r2SCAN gives rhombohedral NdB3C3 (R-3c, No. 167) a formation energy per atom of -0.29 eV per atom. PBEsol gives orthorhombic Nb3GaAl8 (Immm, No. 71) a mean formation energy of a set of vacancies of 1.88 eV.